VCo3 [Pm-3m], Bi substituting for V, 1 in 8 / optB88-vdW / near-Fermi-level density of states (DOS, window half-width ≈ 0.4 eV): 1.084 states/eV per atom